Computed values

With r2SCAN+U, we obtain for Li2CrCl4 [C2/m] an average on-site IFC (Li) of 22 N/m, an average on-site IFC (Cr) of 136 N/m and an average on-site IFC (Cl) of 65 N/m. Calculations on potassium pentafluoroaluminate [P4/mmm] with r2SCAN meta-GGA yield an average on-site IFC (K) of 39 N/m, an average on-site IFC (Al) of 416 N/m and an average on-site IFC (F) of 133 N/m. With r2SCAN+U, we obtain for Mn1 O6 Pd1 Te1 [P-31c] an average on-site IFC (Mn) of 103 N/m, an average on-site IFC (Pd) of 643 N/m, an average on-site IFC (Te) of 670 N/m and an average on-site IFC (O) of 233 N/m. Calculations on Er2 O4 Sr1 [Pnma] with r2SCAN meta-GGA yield an average on-site IFC (Sr) of 122 N/m, an average on-site IFC (Er) of 256 N/m and an average on-site IFC (O) of 153 N/m. Calculations on erbium selenite [P-1] with r2SCAN meta-GGA yield an average on-site IFC (Er) of 222 N/m, an average on-site IFC (Se) of 572 N/m and an average on-site IFC (O) of 237 N/m. Calculations on As1 Rh1 Te1 [P2_13] with r2SCAN meta-GGA yield an average on-site IFC (Rh) of 225 N/m, an average on-site IFC (As) of 180 N/m and an average on-site IFC (Te) of 198 N/m. With r2SCAN+rVV10, we obtain for F2 O6 P2 Pt1 [P-3] an average on-site IFC (Pt) of 756 N/m, an average on-site IFC (P) of 1007 N/m, an average on-site IFC (O) of 388 N/m and an average on-site IFC (F) of 257 N/m. Calculations on Ge1 Te4 Y4 [C2/m] with r2SCAN+rVV10 yield an average on-site IFC (Y) of 104 N/m, an average on-site IFC (Ge) of 113 N/m and an average on-site IFC (Te) of 88 N/m. With r2SCAN meta-GGA, we obtain for Si2 Ti3 [P4/mbm] an average on-site IFC (Ti) of 177 N/m and an average on-site IFC (Si) of 195 N/m. With r2SCAN meta-GGA, we obtain for N8 Ta1 Ti7 [Fm-3m] an average on-site IFC (Ti) of 178 N/m, an average on-site IFC (Ta) of 259 N/m and an average on-site IFC (N) of 238 N/m. With r2SCAN+rVV10, we obtain for ordered HfSe0.5S1.5 [P-3m1] an average on-site IFC (Hf) of 182 N/m, an average on-site IFC (Se) of 132 N/m and an average on-site IFC (S) of 137 N/m. Calculations on In2 Mn1 S2 Se2 [C2] with r2SCAN+rVV10 yield an average on-site IFC (Mn) of 107 N/m, an average on-site IFC (In) of 152 N/m, an average on-site IFC (Se) of 120 N/m and an average on-site IFC (S) of 124 N/m. With r2SCAN+U, we obtain for olivine MgCoSiO4 an average on-site IFC (Mg) of 180 N/m, an average on-site IFC (Co) of 165 N/m, an average on-site IFC (Si) of 730 N/m and an average on-site IFC (O) of 288 N/m. With r2SCAN+rVV10, we obtain for UH4C8O6 [P-1] an average on-site IFC (U) of 773 N/m, an average on-site IFC (H) of 231 N/m, an average on-site IFC (C) of 801 N/m and an average on-site IFC (O) of 354 N/m. Calculations on Ag3 Cs1 Pr2 Te5 [Cmcm] with r2SCAN+rVV10 yield an average on-site IFC (Cs) of 31 N/m, an average on-site IFC (Ag) of 42 N/m, an average on-site IFC (Pr) of 88 N/m and an average on-site IFC (Te) of 86 N/m. With r2SCAN+rVV10, we obtain for ordered Mg0.4Cd0.2Zn0.4Te [I-4m2] an average on-site IFC (Mg) of 84 N/m, an average on-site IFC (Cd) of 83 N/m, an average on-site IFC (Zn) of 77 N/m and an average on-site IFC (Te) of 107 N/m. Calculations on Ba3 O9 Ti1 Zr2 [P-3m1] with r2SCAN meta-GGA yield an average on-site IFC (Ba) of 106 N/m, an average on-site IFC (Zr) of 338 N/m, an average on-site IFC (Ti) of 274 N/m and an average on-site IFC (O) of 154 N/m. Calculations on Ga1 Ge1 Se3 [P-31m] with r2SCAN+rVV10 yield an average on-site IFC (Ga) of 77 N/m, an average on-site IFC (Ge) of 233 N/m and an average on-site IFC (Se) of 115 N/m. Calculations on Hf2 Mg1 O5 [Cmcm] with r2SCAN meta-GGA yield an average on-site IFC (Mg) of 147 N/m, an average on-site IFC (Hf) of 431 N/m and an average on-site IFC (O) of 226 N/m. Calculations on Mn3Sn2 [Pnma] with r2SCAN meta-GGA yield an average on-site IFC (Mn) of 103 N/m and an average on-site IFC (Sn) of 108 N/m. With r2SCAN+rVV10, we obtain for Ag2 Fr2 Se4 Zr1 [C222] an average on-site IFC (Fr) of 27 N/m, an average on-site IFC (Ag) of 53 N/m, an average on-site IFC (Zr) of 261 N/m and an average on-site IFC (Se) of 104 N/m. With r2SCAN meta-GGA, we obtain for KCuZrS3 [Cmcm] an average on-site IFC (K) of 29 N/m, an average on-site IFC (Cu) of 82 N/m, an average on-site IFC (Zr) of 145 N/m and an average on-site IFC (S) of 124 N/m. Calculations on K2MoO4 [C2/m] with r2SCAN meta-GGA yield an average on-site IFC (K) of 40 N/m, an average on-site IFC (Mo) of 990 N/m and an average on-site IFC (O) of 244 N/m. With r2SCAN meta-GGA, we obtain for scheelite-type AgTcO4 [I41/a] an average on-site IFC (Ag) of 39 N/m, an average on-site IFC (Tc) of 1031 N/m and an average on-site IFC (O) of 254 N/m. Calculations on chromium antimony triselenide [Pnma] with r2SCAN+rVV10 yield an average on-site IFC (Cr) of 164 N/m, an average on-site IFC (Sb) of 106 N/m and an average on-site IFC (Se) of 115 N/m. With r2SCAN meta-GGA, we obtain for Cr1 O8 Sc2 Te1 [Cmmm] an average on-site IFC (Sc) of 250 N/m, an average on-site IFC (Cr) of 356 N/m, an average on-site IFC (Te) of 667 N/m and an average on-site IFC (O) of 222 N/m. With r2SCAN meta-GGA, we obtain for divanadium carbide [P-3m1] an average on-site IFC (V) of 267 N/m and an average on-site IFC (C) of 308 N/m. With r2SCAN+rVV10, we obtain for P2 Se1 Sr4 [Fd-3m] an average on-site IFC (Sr) of 77 N/m, an average on-site IFC (P) of 91 N/m and an average on-site IFC (Se) of 58 N/m. Calculations on Ba2MnS3 [Pnma] with r2SCAN+rVV10 yield an average on-site IFC (Ba) of 78 N/m, an average on-site IFC (Mn) of 111 N/m and an average on-site IFC (S) of 87 N/m. With r2SCAN meta-GGA, we obtain for Na2Fe2OSe2 [I4/mmm] an average on-site IFC (Na) of 39 N/m, an average on-site IFC (Fe) of 92 N/m, an average on-site IFC (O) of 126 N/m and an average on-site IFC (Se) of 85 N/m. Calculations on Ca4Bi2Te [I-42d] with r2SCAN+rVV10 yield an average on-site IFC (Ca) of 58 N/m, an average on-site IFC (Bi) of 80 N/m and an average on-site IFC (Te) of 59 N/m. With r2SCAN+U, we obtain for F4 Mn3 O2 [P4_2/mnm] an average on-site IFC (Mn) of 278 N/m, an average on-site IFC (O) of 204 N/m and an average on-site IFC (F) of 113 N/m.